Cd4Zn2Se5Te (P3m1)
functional: DFT-PBEsol
bulk elastic modulus: 52 GPa

SrPdAg4 (P-6m2)
functional: optB88-vdW
remark: doubtful: it includes the strain energy of another functional's geometry
formation enthalpy: -0.32 eV per atom

monoclinic GaInS2 (P21/m)
functional: MACE-MPA-0 (machine-learned potential)
bulk elastic modulus: 10 GPa

tetragonal InNiY2 (P4/mmm)
functional: DFT-PBEsol
remark: without LO-TO splitting
highest-frequency Γ mode without LO–TO splitting: 169 1/cm